Computed values

* [001] symmetric tilt GB Σ13(320) of fcc-Rh: DFT-r2SCAN radius of the largest interstitial hole, to the nearest nucleus 2.16 Å
* Σ59 (553)[1-10] symmetric tilt grain boundary in CsCl-type RuAl: DFT-r2SCAN radius of the largest interstitial hole, to the nearest nucleus 2.04 Å
* Σ27 (115)[1-10] symmetric tilt grain boundary in rock-salt TiN: DFT-r2SCAN radius of the largest interstitial hole, to the nearest nucleus 2.54 Å
* Σ73 (981)[-111] symmetric tilt grain boundary in fcc Ir: DFT-r2SCAN (remark: a lower structure may exist) radius of the largest interstitial hole, to the nearest nucleus 2.16 Å